Computed values

We ran PBE on Mg$_{5}$Al$_{3}$ (space group Amm2, orthorhombic) and found that its average bond length from Al to its 12 closest atoms is 3.047 Å.
We ran LDA on Mg3Al2Cd2 (space group Cm) and found that its average bond length from Al to its 12 closest atoms is 3.004 Å and its average bond length from Cd to its 12 closest atoms is 3.010 Å.
When Mg$_{3}$Al$_{4}$ (space group C2/m, monoclinic) is calculated with LDA, the average bond length from Al to its 12 closest atoms is 2.941 Å.